| crystal | symmetry | system | theory | remark | result | experiment |
|---|---|---|---|---|---|---|
| MgMnSi | P4/nmm | (100) surface, 3.8 Å film | BEEF-vdW | - | near-Fermi-level density of states (DOS, window half-width ≈ 0.2 eV) 0.747 states/eV per atom; spin polarization near EF -39.08 %; max. atomic spin moment ms 2.825 μ_B | - |
| delafossite PdCoO2 | R-3m | substitutional gallium on the palladium site (Ga_{Pd}), 1/7 substitution | r2SCAN | - | a-axis lattice constant 2.816 Å; unit-cell parameter c 17.85 Å; doped-site bond distance d_avg, averaged over the 2 nearest neighbours 2.006 Å; change in cell volume per atom -0.123 % | - |
| trigonal EuCd2Sb2(10-11) surface | P-3m1 | 10.7 Å thick film | PBEsol | - | net magnetic moment μ 1.40 μB per atom | - |
| Nb3Cr | Fm-3m | - | MACE-MPA-0 (machine-learned potential) | - | V/N 16.5 Å^3/atom | - |
| wolframite-type magnesium molybdate(001) surface | - | 4.9 Å thick film | LDA | doubtful: it includes the strain energy of another functional's geometry | surface energy σ 1.13 J/m^2 | - |
| CdS | R3m | (11-20) surface, 4.1 Å film | GAM | - | calculated lowest direct bandgap 2.415 eV | bulk CdS (P63mc): band gap 2.4 eV (bulk) |
| monoclinic Rb2YScSe4 | P2/m | - | sX-LDA | - | calculated largest energy gap near the Fermi level 2.223 eV; calculated highest occupied to lowest unoccupied eigenvalue gap 2.223 eV | - |
| IrAgCu2Al4 | P3m1 | neutral Al-on-Ir antisite, 32-atom cell, from the pure elements | OFR2 | doubtful: it includes the strain energy of another functional's geometry | E_f 3.11 eV | - |
| trigonal Rb2LiTiCl6(10-10) surface | P-3m1 | 6.0 Å thick film | SOGGA | doubtful: it includes the strain energy of another functional's geometry | surface energy σ 0.11 J/m^2 | - |
| Mg3RhAg | C2/c | Cd substituting for Mg (next to 2 Ag, 9 Mg and 3 Rh), 1 in 18 | rev-vdW-DF2 | doubtful: it includes the strain energy of another functional's geometry | energy of substitution 0.01 eV | - |
| Li2TeI6 | R-3 | - | rVV10 | doubtful | conduction-band effective mass 0.89 m_e | - |
| orthorhombic Y3RhPd2InSn2(010) surface | Amm2 | 19.9 Å thick film | vdW-DF-cx | - | E_vac − EF 3.04 eV | - |
| Ti6MoCo5 | Cmmm | (010) surface, 12.5 Å film | r2SCAN | - | near-Fermi-level density of states (DOS, window half-width ≈ 0.2 eV) 0.698 states/eV per atom | - |
| cubic BaPdIn(110) surface | P213 | 10.1 Å thick film | TM | - | E_vac − EF 2.52 eV | - |
| rhombohedral SrCaNI | R-3m | - | HISS | - | calculated bandgap energy 3.60 eV | - |
| TiVSn2S8 | C2/m | neutral Ti interstitial, 24-atom cell, from the pure elements | PBEsol | - | E_f -2.62 eV | - |
| orthorhombic Al2BAs3(010) surface | Imm2 | 5.7 Å thick film | LAK | - | ionization potential (IP) 4.75 eV | - |
| trigonal MnNb2S4Se2 | P3m1 | substitutional hafnium on the niobium site (Hf_{Nb}) (site 2 of 2), 1/8 substitution | rVV10 | not the ground state | a-axis lattice constant 3.412 Å; unit-cell parameter c 18.76 Å; doped-site bond distance d_avg, averaged over the 6 nearest neighbours 2.559 Å; change in cell volume per atom 1.112 % | - |
| 3R-YCuO2 | - | substitutional niobium on the copper site (Nb_{Cu}), 25% Nb-doped | PBEsol | doubtful: the cells may differ in a second way, such as a distortion that only some of them made, so their differences needn't come from the stated change | calculated largest energy gap near the Fermi level 0.214 eV; calculated highest occupied to lowest unoccupied eigenvalue gap 0.000 eV | undoped YCuO2 (phase not stated): optical gap 3.5 eV |
| monoclinic Y4RhNi(110) surface | C2/c | 12.4 Å thick film | r2SCAN+rVV10 | - | surface energy σ 1.19 J/m^2 | - |
| tetragonal BaIr2Sn2(100) surface | P4/nmm | 4.5 Å thick film | TASK | - | near-Fermi-level density of states (DOS, window half-width ≈ 0.2 eV) 0.436 states/eV per atom | - |
| monoclinic Ca8CuNi3 | Pm | - | PBEsol | - | near-Fermi-level density of states (DOS, window half-width ≈ 0.4 eV) 0.766 states/eV per atom; alloy formation enthalpy from the Pnma parent compounds Ca2Ni and Ca2Cu -0.942 meV atom⁻¹ | - |
| LaBiO2Te | I4mm | (100) surface, 8.1 Å film | BEEF-vdW | - | calculated bandgap energy 1.39 eV | - |
| triclinic BiI2Br | P1 | - | WC | - | calculated bandgap energy 2.34 eV | - |